crystal & case & method & remark & ΔE‡ from the separately adsorbed reactants [eV] & reverse activation barrier from the separately adsorbed products [eV] & difference in gas-referenced transition-state energy between the covered and clean surfaces (covered − clean) [eV] \\
\hline
reaction NH3* + F* → NH2* + HF* on Ru(0001) precovered with 5.9 N per nm² & 1.02 nm² cell & r2SCAN+rVV10//rev-vdW-DF2 & the same calculation in rev-vdW-DF2 missed its lab check on clean surfaces' barriers & 1.34 & 0.59 & 0.40 \\